DFT results

formula, symmetry, case, functional, remark, result
planar-constrained hexagonal h-GaN with 4.17% of the cations replaced by Ca and 4.17% by Zr, -, "cell and ions relaxed to zero stress, single Ga44Ca2Zr2N48 SQS cell", r²SCAN+rVV10, not checked against measurements, a 3.352 Å; unit-cell dimension along the c axis 4.688 Å
C15 CaPd2, Fd-3m, r2SCAN structure, LAK, -, v_F (Fermi-surface average) 5.27 ×10⁵ m/s
amorphous phase of InGaZnO4 (270 K/ps quench), -, "H atom (neighbours Ga at 1.80 Å (which has 4 O), In at 1.96 Å (4 O); nearest O at 2.54 and 2.65 Å) at an O vacancy holding one H (charge +1; as H on metal; the missing O was bonded to 1 In, 1 Ga and 1 Zn; nearest metals Ga at 2.0 Å, In at 2.1 Å, Zn at 2.7 Å, In at 3.1 Å and Ga at 3.4 Å)", LAK on r²SCAN geometries, "such values missed their lab check, which had only other elements; a learned potential made the glass", NQCC C_Q for ²H 0.060 MHz; η_Q 0.16
anatase TiO2 with 1 Hf for Ti in 8 formula units, -, "(101) film at -2% biaxial strain, space group Cm", DD-PBE0 on r²SCAN+rVV10 geometries, not checked against measurements, calculated energy band gap 3.67 eV